{"formula": "RuAl2", "sg": "I4/mmm", "case": "(110) surface, 13.4 Å film", "xc": "PBE", "specific surface energy [J m-2]": 1.72}
{"formula": "CrAgS2", "sg": "R3m, No. 160", "case": "(11-20)-oriented surface, film thickness 3.5 Å", "xc": "PET-OMat-S (machine-learned potential)", "specific surface energy [J m-2]": 0.37}
{"formula": "alpha-ZrSi", "sg": "Pnma", "case": "(100) surface, 13.9 Å film", "xc": "RPBE", "remark": "doubtful: it includes the strain energy of another functional's geometry", "specific surface energy [J m-2]": 2.22}
{"formula": "LaY", "sg": "R3m", "case": "(11-20) surface, 3.7 Å film", "xc": "PET-OMAD-S (machine-learned potential)", "specific surface energy [J m-2]": 0.96}
{"formula": "TiN", "sg": "P63/mmc", "case": "(10-10) surface, 10.1 Å film", "xc": "PBE", "remark": "doubtful: it includes the strain energy of another functional's geometry", "specific surface energy [J m-2]": 2.18}
{"formula": "body-centered cubic Mo", "case": "(110)-oriented surface, film thickness 11.1 Å", "xc": "PBEsol", "remark": "doubtful: it includes the strain energy of another functional's geometry", "specific surface energy [J m-2]": 3.17, "expt.": "Mo (Im-3m): mean surface energy = 1.96 J/m² (solid at melting point)"}
{"formula": "CuAu", "sg": "P-6m2, No. 187", "case": "(11-20)-oriented surface, film thickness 8.6 Å", "xc": "MACE-MPA-0 (machine-learned potential)", "specific surface energy [J m-2]": 0.88}
{"formula": "NbWO4", "sg": "Cmmm", "case": "(100) surface, 3.5 Å film", "xc": "LDA", "specific surface energy [J m-2]": 1.72}
{"formula": "ScInO3", "sg": "R3c", "case": "(11-20) surface, 8.0 Å film", "xc": "MACE-MPA-0 (machine-learned potential)", "specific surface energy [J m-2]": 1.29}
{"formula": "Al3In3SbP2As3", "sg": "P31m, No. 157", "case": "(10-10)-oriented surface, film thickness 12.4 Å", "xc": "PET-OMat-S (machine-learned potential)", "specific surface energy [J m-2]": 0.48}
{"formula": "TiLa2MgO6", "sg": "P2_1/c, No. 14", "case": "(010)-oriented surface, film thickness 5.7 Å", "xc": "LDA", "remark": "doubtful: it includes the strain energy of another functional's geometry", "specific surface energy [J m-2]": 1.34}
{"formula": "TaGe2Sb", "sg": "R3m, No. 160", "case": "(11-20)-oriented surface, film thickness 7.3 Å", "xc": "PBEsol", "specific surface energy [J m-2]": 0.78}
{"formula": "Sn2AuCu2Ag", "sg": "I4mm, No. 107", "case": "(100)-oriented surface, film thickness 6.3 Å", "xc": "SevenNet-0 (machine-learned potential)", "specific surface energy [J m-2]": 0.63}
{"formula": "α-cristobalite GeO2", "case": "(001)-oriented surface, film thickness 9.1 Å", "xc": "SevenNet-l3i5+D3(BJ) (machine-learned potential)", "specific surface energy [J m-2]": 1.55}
{"formula": "Sc2O3", "sg": "R-3c, No. 167", "case": "(0001)-oriented surface, film thickness 4.8 Å", "xc": "r2SCAN", "specific surface energy [J m-2]": 1.67}
{"formula": "TiHfN", "sg": "Cmmm, No. 65", "case": "(010)-oriented surface, film thickness 11.2 Å", "xc": "r2SCAN", "remark": "doubtful: it includes the strain energy of another functional's geometry", "specific surface energy [J m-2]": 2.83}
{"formula": "CoLiAs", "sg": "P4/nmm, No. 129", "case": "(100)-oriented surface, film thickness 9.4 Å", "xc": "r2SCAN+rVV10", "remark": "doubtful: it includes the strain energy of another functional's geometry", "specific surface energy [J m-2]": 1.37}
{"formula": "NbTi3", "sg": "I4/mmm, No. 139", "case": "(100)-oriented surface, film thickness 8.0 Å", "xc": "PBEsol", "remark": "doubtful: it includes the strain energy of another functional's geometry", "specific surface energy [J m-2]": 1.89}
{"formula": "Sn2AgLi2", "sg": "I4_1/amd, No. 141", "case": "(001)-oriented surface, film thickness 5.0 Å", "xc": "PBEsol", "specific surface energy [J m-2]": 0.96}
{"formula": "YCu2Ge2", "sg": "I4/mmm", "case": "(100) surface, 4.0 Å film", "xc": "PBE", "remark": "doubtful: it includes the strain energy of another functional's geometry", "specific surface energy [J m-2]": 1.23}
{"formula": "SrGaAl", "sg": "P-6m2", "case": "(11-20) surface, 8.7 Å film", "xc": "PBEsol", "specific surface energy [J m-2]": 1.06}
{"formula": "rutile-type SiO2", "case": "(100)-oriented surface, film thickness 8.5 Å", "xc": "PBEsol", "remark": "doubtful: it includes the strain energy of another functional's geometry", "specific surface energy [J m-2]": 1.29, "expt.": "SiO2 (amorphous): mean surface energy = 0.26 J/m² (siloxane (Si-O-Si) surface)"}
{"formula": "zinc-blende CdTe", "sg": "F-43m", "case": "(110) surface, 7.0 Å film", "xc": "r2SCAN+D4", "specific surface energy [J m-2]": 0.37}
{"formula": "MnP-type PdGe", "sg": "Pnma, No. 62", "case": "(001)-oriented surface, film thickness 12.7 Å", "xc": "LDA", "remark": "doubtful: it includes the strain energy of another functional's geometry", "specific surface energy [J m-2]": 1.55}